DFT results

[effective-mass theory with HSE06 parameters and dopant level, in ionisation statistics] Si with 1.5×10¹⁴ cm⁻³ B at +0.5% strain: freeze-out temp. = 54.8 K
[effective-mass theory with HSE06 parameters and dopant level, in ionisation statistics] silicon strained by +0.1% and containing 6×10¹⁴ arsenic atoms per cm³: freeze-out temp. = 58.6 K
[effective-mass theory with HSE06 parameters and dopant level, in ionisation statistics] strained Si (ε = +0.33%) with Al concentration 1×10¹⁵ cm⁻³: freeze-out temp. = 80.5 K
[effective-mass theory with HSE06 parameters and dopant level, in ionisation statistics] strained Si (ε = +0.35%) with Ga concentration 8×10¹⁵ cm⁻³: freeze-out temp. = 110 K
[effective-mass theory with HSE06 parameters and dopant level, in ionisation statistics] InP with 1×10¹⁵ cm⁻³ Cd at +0.53% strain: freeze-out temp. = 75.3 K